{"compound": "Ca3MgAg2Tl6Al3", "space_group": "F222, orthorhombic", "method": "LDA", "remark": "doubtful: it includes the strain energy of another functional's geometry", "energy of mixing from CaMgTl2Al and CaAgTl2Al in the I-4m2 structure [meV/atom]": -0.926}